Simulation summary

Crystal & Symmetry & System & Functional & Remark & Result \\
\hline
BaBi6O4(PO4)4 & P-1 & - & DFT-r2SCAN & - & root mean square displacement (RMSD) of Ba along the crystallographic a axis at 298 K 0.087 angstrom; root-mean-square displacement of barium atoms along b at 298 K 0.098 angstrom; u$_{rms}$ of Ba along c at 298 K 0.099 angstrom; root mean square displacement (RMSD) of Bi along the crystallographic a axis at 298 K 0.089 angstrom; root-mean-square displacement of bismuth atoms along b at 298 K 0.089 angstrom; u$_{rms}$ of Bi along c at 298 K 0.102 angstrom \\
BeMgTe$_2$ & Pmn2$_1$ & - & r2SCAN and r2SCAN+rVV10 & - & n$_a$ 2.438; refractive index n$_b$ (E ∥ b) 2.449; refractive index n$_c$ (E ∥ c) 2.432 \\
Ag3TaSe4 & P-43m & - & r2SCAN+rVV10 and r2SCAN & - & wavenumber of the most intense infrared band 250 cm-1; intensity of the strongest infrared line 186 km/mol; total infrared intensity 215 km/mol; highest LO frequency of the IR-active modes 255 cm-1 \\
CsH$_5$N$_2$ & Pnma & - & DFT-r2SCAN & - & root mean square displacement (RMSD) of Cs along the crystallographic a axis at 298 K 0.195 angstrom; root-mean-square displacement of cesium atoms along b at 298 K 0.192 angstrom; u$_{rms}$ of Cs along c at 298 K 0.179 angstrom; root mean square displacement (RMSD) of N along the crystallographic a axis at 298 K 0.205 angstrom; root-mean-square displacement of nitrogen atoms along b at 298 K 0.191 angstrom; u$_{rms}$ of N along c at 298 K 0.184 angstrom \\
AgO$_6$TlV$_2$ & C2/c & negative charge carriers (e⁻) & r2SCAN with spin–orbit coupling & The electrons are so heavy that they may hop rather than move in bands, which the calculation assumes & (PF/τ)_max (300 K) 7.9 ×10¹⁰ W/(m K² s); (PF/τ)_max (600 K) 9.1 ×10¹⁰ W/(m K² s); (PF/τ)_max (900 K) 9.6 ×10¹⁰ W/(m K² s) \\
Cl$_4$Cs$_2$Pt & P4/mmm & 300 K & r2SCAN+rVV10 & - & κ$_L$ along a in a single 100 nm grain 0.58 W/(m K); lattice thermal conductivity κ$_L$ of an individual 100 nm crystallite along the b axis 0.58 W/(m K); c-axis κ$_{ph}$ within one 100 nm crystallite 0.76 W/(m K) \\
LaMgON & Pca21 & - & DFT-r2SCAN & - & wavenumber of the most intense infrared band 225 cm-1; intensity of the strongest infrared line 459 km/mol; total infrared intensity 4151 km/mol; highest LO frequency of the IR-active modes 658 cm-1 \\
Sr2GdBiO6 & P21/c & - & DFT-r2SCAN & without LO-TO splitting & highest optical phonon frequency at Γ 648 cm-1 \\